Simulation summary

Mg$_{3}$CoRh$_{2}$Sn$_{3}$ (space group No. 189)
functional: r2SCAN meta-GGA
saturation magnetisation μ_0M_s: 0.056 T
spin polarization at the Fermi level: -10 %

TlCuScF6 (space group C2)
functional: r²SCAN+U
saturation magnetisation μ_0M_s: 0.076 T

TaCrP (space group Pnma)
functional: r2SCAN meta-GGA
saturation magnetisation μ_0M_s: 0.52 T
spin polarization at the Fermi level: 2 %

La$_{5}$Cu$_{2}$Ag (space group No. 140)
functional: r2SCAN meta-GGA
saturation magnetisation μ_0M_s: 0.11 T
spin polarization at the Fermi level: 12 %

Mo$_{5}$CrGa$_{2}$ (space group No. 115)
functional: r2SCAN meta-GGA
saturation magnetisation μ_0M_s: 0.081 T
spin polarization at the Fermi level: 19 %

SbP$_{4}$O$_{12}$ (space group No. 4)
functional: r2SCAN meta-GGA
saturation magnetisation μ_0M_s: 0.046 T

Am(H$_{2}$SO$_{4}$)$_{2}$(HSO$_{4}$)$_{2}$ (space group No. 2)
functional: r²SCAN+rVV10
saturation magnetisation μ_0M_s: 0.26 T

Mn$_{2}$PdPt$_{5}$ (space group No. 55)
functional: r2SCAN meta-GGA
saturation magnetisation μ_0M_s: 0.91 T
spin polarization at the Fermi level: 12 %